Calculated properties

## zinc blende AlN co-doped with 16.7% Zn and 16.7% Si on the cation sites, cell and ions relaxed to zero stress, single Al32Zn8Si8N48 SQS cell
HSE06 on r²SCAN+rVV10 geometries results
remark: not checked against measurements
ΔEv relative to wurtzite (anion alignment): -0.38 eV
ΔCBM vs. wurtzite, anion alignment: -0.63 eV

## Co(CH2CHCH2)(CO)* → Co(CO)* + CH2CHCH2* on Co(0001)
r²SCAN+rVV10//rev-vdW-DF2 results
remark: the same calculation in rev-vdW-DF2 missed its lab check; DFT didn't follow the whole path
forward activation barrier from the adsorbed reactant: 0.85 eV

## 4H-carborundum, Ni_{i} center, 4H polytype, charge +1, spin 1/2, about Cs symmetry, nucleus: Si with 4 C at 1.85 to 2.00 Å and 1 Ni at 2.26 Å, 2.26 Å from the atom with the most spin
PBEsol on HSE06 geometries results
net unpaired spin inside the atomic Voronoi polyhedron: 0.018 electrons

## an adatom of Sb on free-standing monolayer 2H-MoSe2
HSE06 results
remark: such values missed their lab check
(0/+) level relative to the valence band maximum: 0.46 eV
(0/+) level's depth below the conduction band minimum: 1.52 eV
(+1/0) transition level referenced to vacuum: -5.26 eV